With r2SCAN+rVV10, we obtain for Rb2NaTl3Cl6 (space group C2/m) an avg. Bader vol. (Rb) of 27.6 Å3, an avg. Bader vol. (Na) of 9.8 Å3, an avg. Bader vol. (Tl) of 32.9 Å3 and an avg. Bader vol. (Cl) of 35.0 Å3. With r²SCAN, we obtain for LiBaGdO3 (space group Cmcm) a calculated band gap of 3.38 eV.